Computed values

amorphous ZrF4, reaction Zr(NMe2)2* + F* + HNMe2(g) → Zr(NMe2)3* + HF(g) at a top Zr atom (originally bonded to 6 F), 1.39 nm² cell | rev-vdW-DF2//r2SCAN+rVV10 (remark: not checked against measurements; a state may be metastable; one site of one small amorphous model) | ΔE of ligand uptake: 1.14 eV
clean monoclinic HfO2(-111) surface, reaction Hf(dmae)2* + Hdmae(g) → Hf(dmae)3* + H* (on O) (dmae = 2-dimethylaminoethoxide) at a top Hf atom (originally bonded to 6 O), 1.31 nm² slab cell | ωB97M-V//r2SCAN+rVV10 (remark: not checked against measurements; a state may be metastable; crowded by its periodic images) | ΔE of ligand uptake: -1.39 eV
fluorinated α-Al2O3(0001), with 10.2 F per nm², reaction Al* + F* + HCl(g) → AlCl* + HF(g) at a top Al atom (originally bonded to 3 F and 3 O), in a rebuilt form of the surface, 1.37 nm² cell | rev-vdW-DF2//r2SCAN+rVV10 (remark: not checked against measurements; the surface has many rebuilt forms, and lower ones may exist) | ΔE of ligand uptake: 0.03 eV
HfF4 (100) surface, reaction Hf(CF3COO)3* + F* + CF3COOH(g) → Hf(CF3COO)4* + HF(g) at a top Hf atom (originally bonded to 6 F), 1.52 nm² slab cell | HSE06-D3(BJ)//r2SCAN+rVV10 (remark: not checked against measurements; a state may be metastable) | ΔE of ligand uptake: 1.08 eV
5-fold site on the GaF3(01-12) surface, reaction Ga(C2H5)* + F* + Zn(C2H5)2(g) → Ga(C2H5)2* + ZnF(C2H5)(g) at a top Ga atom (originally bonded to 5 F), 2.01 nm² slab cell | rev-vdW-DF2//r2SCAN+rVV10 (remark: not checked against measurements; a state may be metastable) | ΔE of ligand uptake: 0.54 eV